Simulation summary

| Compound | Case | Theory | Remark | Result |
|---|---|---|---|---|
| clean α-quartz SiO2(0001) terminated with Si–O–Si bridges | reaction GaMe3 → GaMe2* + Me* (dissociative adsorption), 1.44 nm² surface cell | transition-state theory on HSE06-D3(BJ)//r2SCAN+rVV10 with a ωB97M-V cluster correction | r2SCAN+rVV10 missed its lab check on barriers; may be largely strain | log10 of the gas-surface reaction rate per available site (s⁻¹) at a reactant partial pressure of 1 Torr and 100 °C -35.8; log10 of the gas-surface reaction rate per available site (s⁻¹) at a reactant partial pressure of 1 Torr and 200 °C -28.6; log10 of the gas-surface reaction rate per available site (s⁻¹) at a reactant partial pressure of 1 Torr and 300 °C -23.8; log10 of the gas-surface reaction rate per available site (s⁻¹) at a reactant partial pressure of 1 Torr and 400 °C -20.5; log10 surface reaction rate constant (s⁻¹, from the adsorbed state, 100 °C) -30.2; log10 surface reaction rate constant (s⁻¹, from the adsorbed state, 200 °C) -21.5 |
| β-phase Si3N4(0001) with surface group densities of 6.0 nm⁻² (NH2) and 6.0 nm⁻² (NH) | reaction Fe(CO)5 → Fe(CO)4* + CO (neutral ligand's displacement), surface cell area 1.50 nm² | transition-state theory on ωB97M-V//r2SCAN+rVV10 | not checked against measurements | log10 of the rate in s⁻¹ per unoccupied site for gas-phase reactant at 1 Torr crossing the barrier at 100 °C -15.2; log10 of the rate in s⁻¹ per unoccupied site for gas-phase reactant at 1 Torr crossing the barrier at 200 °C -11.7; log10 of the rate in s⁻¹ per unoccupied site for gas-phase reactant at 1 Torr crossing the barrier at 300 °C -9.4; log10 of the rate in s⁻¹ per unoccupied site for gas-phase reactant at 1 Torr crossing the barrier at 400 °C -7.7; log10 k_ads→TS (k in s⁻¹) at 100 °C -8.7; log10 k_ads→TS (k in s⁻¹) at 200 °C -4.1 |
| Ge(111), with one H on each top Ge atom | etch step (*Ge)SiH2(OH) + HCl(g) → *GeH + SiH2Cl(OH)(g) (HCl breaking the last Si-Ge back bond), 1.25 nm² cell | transition-state theory on RPBE//r2SCAN+rVV10 | r2SCAN+rVV10 missed its lab check on barriers | log10 of the forward rate per vacant site (s⁻¹) from the gas at a reactant partial pressure of 1 Torr and 25 °C -22.1; log10 of the forward rate per vacant site (s⁻¹) from the gas at a reactant partial pressure of 1 Torr and 250 °C -11.6; log10 of the forward rate per vacant site (s⁻¹) from the gas at a reactant partial pressure of 1 Torr and 600 °C -5.9 |
| Si(111), with one OH on each top Si atom | reaction O-H* + AlMe3 → O-AlMe2* + CH4 (first ligand exchange), 1.15 nm² surface cell | transition-state theory on HSE06-D3(BJ)//r2SCAN+rVV10 | r2SCAN+rVV10 missed its lab check on barriers | log10 of the gas-surface reaction rate per available site (s⁻¹) at a reactant partial pressure of 1 Torr and 400 °C 4.2; log10 surface reaction rate constant (s⁻¹, from the adsorbed state, 100 °C) 7.8; log10 surface reaction rate constant (s⁻¹, from the adsorbed state, 200 °C) 8.8; log10 surface reaction rate constant (s⁻¹, from the adsorbed state, 300 °C) 9.5; log10 surface reaction rate constant (s⁻¹, from the adsorbed state, 400 °C) 10.0 |
| surface-fluorinated α-Al2O3(0001), 15.3 F nm⁻² | ligand transfer F* + SiBr4 → Br* + SiFBr3, which hands Br to a top Al atom (originally bonded to 3 O and 3 F), surface unit cell of 1.37 nm² | transition-state theory on HSE06-D3(BJ)//r2SCAN+rVV10 | r2SCAN+rVV10 missed its lab check on barriers; a higher saddle may lie on the way; a surface atom is also pulled from its site | base-10 logarithm of the forward rate per unoccupied site in s⁻¹, from the gas at 1 Torr, 150 °C -32.0; base-10 logarithm of the forward rate per unoccupied site in s⁻¹, from the gas at 1 Torr, 250 °C -25.6; base-10 logarithm of the forward rate per unoccupied site in s⁻¹, from the gas at 1 Torr, 350 °C -21.3; log10 k_ads→TS (s⁻¹) at 150 °C, adsorbed state as reactant -25.9; log10 k_ads→TS (s⁻¹) at 250 °C, adsorbed state as reactant -18.5; log10 k_ads→TS (s⁻¹) at 350 °C, adsorbed state as reactant -13.5 |
| 4H-SiC(0001):OH, one OH group per outermost Si | reaction O-H* + InMe3 → O-InMe2* + CH4 (first ligand exchange), 0.98 nm² surface cell | transition-state theory on RPBE//r2SCAN+rVV10 | r2SCAN+rVV10 missed its lab check on barriers; on the hexagonally stacked one of this polytype's two terraces | log10 of the gas-surface reaction rate per available site (s⁻¹) at a reactant partial pressure of 1 Torr and 100 °C -15.8; log10 of the gas-surface reaction rate per available site (s⁻¹) at a reactant partial pressure of 1 Torr and 200 °C -12.6; log10 of the gas-surface reaction rate per available site (s⁻¹) at a reactant partial pressure of 1 Torr and 300 °C -10.5; log10 of the gas-surface reaction rate per available site (s⁻¹) at a reactant partial pressure of 1 Torr and 400 °C -9.0 |
| clean InP(110) | etch step CF4(g) → CF3 (on 1 P) + F (on 1 In) (CF4 breaking its C-F bond), surface unit cell of 1.47 nm² | transition-state theory on RPBE//r2SCAN+rVV10 | not checked against measurements | base-10 logarithm of the forward rate per unoccupied site in s⁻¹, from the gas at 1 Torr, 25 °C -40.5; base-10 logarithm of the forward rate per unoccupied site in s⁻¹, from the gas at 1 Torr, 250 °C -21.8; base-10 logarithm of the forward rate per unoccupied site in s⁻¹, from the gas at 1 Torr, 600 °C -11.7 |
| otherwise clean GaAs(111)A-2×2 | reaction H2(g) + CH3* → H* + CH4(g) (exchange with a surface group; the molecule's H atom bonds to the surface group's C atom, and the rest of the molecule stays on the surface) at a surface Ga atom, a neighbouring As bears H, 1.66 nm² cell | transition-state theory on RPBE//r2SCAN+rVV10 | not checked against measurements | log10 of the rate in s⁻¹ per unoccupied site for gas-phase reactant at 1 Torr crossing the barrier at 400 °C -8.9; log10 of the rate in s⁻¹ per unoccupied site for gas-phase reactant at 1 Torr crossing the barrier at 550 °C -6.7; log10 of the rate in s⁻¹ per unoccupied site for gas-phase reactant at 1 Torr crossing the barrier at 700 °C -5.1 |